Compound	Case	Functional	Remark	Binding energy of occupied level 25, counted from the highest, with levels of like energy grouped [eV]	Binding energy of occupied level 26, counted from the highest, with levels of like energy grouped [eV]	Binding energy of occupied level 27, counted from the highest, with levels of like energy grouped [eV]	Binding energy of occupied level 28, counted from the highest, with levels of like energy grouped [eV]
gaseous Ir(MeCp)(CO)2	name: dicarbonyl(methylcyclopentadienyl)iridium	G0W0@ωB97X-D3(BJ)//ωB97X-D3(BJ)	not checked against measurements	23.2	24.4	27.7	33.9